First-principles data

DFT (PBEsol) run on hexagonal Sn2AuNi3 in P63/mmc finished: configurational energy relative to the ordered P6/mmm structure containing 67% unlike pairs = -76.31 meV per atom